Computed values

Compound	Symmetry	System	Functional	Remark	Log10 of the vacancies per host atom needed to trap half of the Ar (100 °C)	Log10 of the vacancies per host atom needed to trap half of the Ar (400 °C)	Log10 of the vacancies per host atom needed to trap half of the Ar (800 °C)
RhAl	Pm-3m	Ar trapped at a vacancy of Al	RPBE on rescaled r2SCAN geometries	not checked against measurements; the small cell strains the interstitial, raising its energy	-88.3	-48.7	-30.4
IrAl	#221	Ar trapped at a vacancy of Al	PBEsol on rescaled r2SCAN geometries	not checked against measurements; the real crystal is probably full of vacancies, unlike this ideal one; the small cell strains the interstitial, raising its energy	-98.9	-54.6	-34.0